{"compound": "triply coordinated F atom in the ZrO2 host with Δμ(O) set to −3 eV", "method": "VASP (PBEsol, Makov-Payne)", "optical depth of the first electron [eV]": 0.000, "binding energy [eV]": 0.000}
{"compound": "fourfold-coordinated O adjacent to Ti and Mg in Y2O3 at Δμ(O) = −4 eV", "method": "Our DFT code (r2SCAN, Freysoldt)", "optical depth of the first electron [eV]": 1.97}